{"compound": "BiAsSe₂Te", "system": "two-dimensional (2D) nanosheet", "method": "LDA", "formation enthalpy [eV/atom]": -0.16}